Calculated properties

* Si dangling bond (backed by two Si and one O) near the interface of SiO2 on Si(001) (model 3), 0.7 Å into the Si from interface 2, total charge 0, reaction: Si• + H2 → Si-H + H: HISS (remark: one path at one site in one model; the released atom ends up bonded, not free; the same calculation in HSE06 missed its lab check) E_IS relative to neutral DB + H2(g) 0.56 eV, energy at the top of the minimum-energy path relative to the unreacted neutral dangling bond and isolated H2 1.18 eV, formation energy of the final state from the neutral dangling bond and gas-phase H2 0.56 eV, ΔE of reaction, isolated reactants to isolated products 1.13 eV
* antipolar orthorhombic (Pbca) Hf0.75Zr0.25O2 with uncompensated vacancies on 1.56% of the O sites, stress-free, one quasi-random Hf24Zr8O63 cell: HSE06 on r2SCAN+rVV10 geometries (remark: not checked against measurements) calculated electronic band gap (counting any defect levels) 2.51 eV